Simulation summary

PBEsol predicts that Zr2CN (P4/mmm, #123) (1 + 1 superlattice) has a ρ of 7.061 g/cm3, an average nearest-neighbor distance of 2.304 Å, a lattice constant a of 3.261 Å, a unit-cell parameter c of 4.609 Å, a mean C–neighbor distance (6 nearest neighbors) of 2.306 Å and a mean N–neighbor distance (6 nearest neighbors) of 2.306 Å.